HfCO4 (P1, triclinic) was studied in r²SCAN+rVV10, where its volume equals 12.9 Å³/atom.
BeAl2Sn2N4 (Pmc21) was studied in r²SCAN+rVV10, where its formation energy equals -0.91 eV/atom.
A (10-10)-oriented surface of Hg3Cd4Te6I2 (P3m1, trigonal) was studied in r²SCAN+rVV10 (remark: may be polar), where its surface energy equals 0.31 J/m2.
Ca2TbCr3Te4 (P4mm, tetragonal) was studied in r2SCAN, where its formation energy equals -0.90 eV/atom.
Within HSE06, LiZn2InTe4 (I-4, tetragonal) is found to have a theoretical band gap of 1.85 eV.
Within r²SCAN+rVV10, RhSiSe3Cl (P21/m, monoclinic) is found to have a magnetic moment of 0.00 μB/atom.
half-Heusler LiMgSb was studied in HSE06, where its theoretical band gap equals 1.66 eV.
Within r2SCAN, NdCoSi (I41md, tetragonal) is found to have a bulk modulus of 72 GPa.
W4Sb2Se11 (P312, trigonal) was studied in optB86b-vdW, where its formation energy equals -0.45 eV/atom.
Within r2SCAN, Ba8Mo8O23 (P4/mmm, tetragonal) (remark: the magnetic order is undecided) is found to have a largest atomic moment of 0.91 μB, a magnetisation of 0.00 T and a size of the spin polarisation at Fermi level of 0.00 %.
Nb4Ge3 (C2/m, monoclinic) was studied in r2SCAN, where its density equals 8.41 g/cm³, its energy above competing phases equals 22 meV/atom, its cohesive energy equals 5.83 eV/atom and its states at Fermi level equals 0.36 per eV per atom.
Within r2SCAN, GeMoO4 (P-1, triclinic) is found to have a density of 6.41 g/cm³ and a cohesive energy of 5.40 eV/atom.
Within r²SCAN+rVV10, Mg3In4Te9 (C2, monoclinic) is found to have a shear modulus of 14 GPa and a Young's modulus of 36 GPa.
Within r²SCAN+rVV10, InAsSe3 (Pmn21) (orbitals: As In Se) is found to have a theoretical excess of a free layer's least direct gap over its band gap of 0.00 eV, a depth of a free layer's highest filled level below the vacuum's of 5.06 eV, a step in the vacuum level across a free layer of 0.00 eV, a theoretical excess of a free layer's band gap over the crystal's of 0.24 eV and a net moment of a free layer of 0 μB per nm².
TaGe9 (Cmcm, orthorhombic) was studied in r2SCAN, where its density equals 6.31 g/cm³, its energy above competing phases equals 73 meV/atom, its cohesive energy equals 4.28 eV/atom and its states at Fermi level equals 0.10 per eV per atom.
Within r²SCAN+U, CuMg3O4 (Cmmm) is found to have a formation energy of -2.45 eV/atom.
CaMnFe4O8 (F-43m, cubic) was studied in r²SCAN+U, where its volume equals 11.7 Å³/atom.
Within r2SCAN, ThZr2Fe9 (R-3m, rhombohedral) is found to have a largest atomic moment of 2.63 μB, a magnetisation of 1.18 T, a size of the spin polarisation at Fermi level of 26 % and a lead of parallel spins over the best other order of 103 meV per magnetic atom.
NaCoTaO4 (Pc, monoclinic) was studied in r²SCAN+U, where its volume equals 11.9 Å³/atom.
Within r2SCAN, a (2 1 1)-oriented surface of Co3Si5 (I4/m, tetragonal) is found to have a surface energy of 1.60 J/m2.
CuCoO2 (P-1, triclinic) was studied in r²SCAN+U, where its magnetic moment equals 0.08 μB/atom.
MnSnO3 (R3c, rhombohedral) was studied in r²SCAN+U, where its density equals 6.23 g/cm³ and its energy above competing phases equals 14 meV/atom.
Ga2AlAs3 (Cc) was studied in r2SCAN, where its formation energy equals -0.51 eV/atom.
Within r²SCAN+rVV10, Sb3S4 (Pnma) (no spin) is found to have a volume of 25.1 Å³/atom.
Within r2SCAN, TlYbZnCl7 (P-1, triclinic) (remark: the magnetic order is undecided) is found to have a largest atomic moment of 0.86 μB, a magnetisation of 0.04 T, a size of the spin polarisation at Fermi level of 72 % and a lead of parallel spins over the best other order of 0.0 meV per magnetic atom.
Mn8Si (R-3m, rhombohedral) was studied in r2SCAN, where its volume equals 13.8 Å³/atom.
Mn4Fe3Se8 (P-3m1, trigonal) was studied in r2SCAN, where its volume equals 19.4 Å³/atom.
Within r²SCAN+U, Cu4OsNb3O12 (R-3, rhombohedral) is found to have a largest atomic moment of 1.16 μB, a magnetisation of 0.00 T and a lead of parallel spins over the best other order of -86 meV per magnetic atom.
Within DFT (HSE06), CuMnAsO4 (Cmcm, orthorhombic) (start: HSE06) is found to have a band gap of the HSE06 run from which G0W0 starts of 1.89 eV.
Rh2Al2Bi (Pmma, orthorhombic) was studied in r²SCAN+rVV10, where its formation energy equals -0.87 eV/atom.
Within r2SCAN, Ti2W13Fe (R-3m) is found to have a volume of 15.6 Å³/atom.
Within HSE06+D3, Bi2Ga4O8(O2) (P21/c) is found to have a formation energy of -1.60 eV/atom.